formula & symmetry & system & functional & result & measured \\
\hline
CTeY3 & #63 & (100) face, 7.6 Å slab & SOGGA & density of states within about 0.2 eV of the Fermi level 0.689 states/eV per atom & - \\
Ni3Pt & #166 & - & r2SCAN+rVV10 & net moment 0.72 μB/atom & Ni0.75Pt0.25 (alloy): saturation moment per atom = 0.44 μB \\
CN5Ta2W4 & #156 & substitutional Ti on the W site (TiW) (site 1 of 4), doped with 25% titanium & r2SCAN meta-GGA & density of states within about 0.4 eV of the Fermi level 0.312 states/eV per atom & - \\
Na3LiWO5 & P-1 & neutral O vacancy (site 4 of 5), 40-atom cell & HSE06 hybrid DFT & mean outward shift of the defect site's first shell of neighbours 0.033 Å; largest shift of a host atom 0.180 Å & - \\